Calculated properties

Compound, System, Functional, Closest Cu-Mo approach [Å], Bader charge on the copper solute [e], Extra boundary-normal displacement of the grains compared with the clean boundary (positive = expansion) [Å]
"Cu at a symmetric tilt GB (Σ11, GB plane (113), rotation axis [1-10]) in Mo (bcc)", "substitutional solute on the Mo site, 1.01 atoms nm⁻²", r2SCAN, 2.49, -0.65, -0.05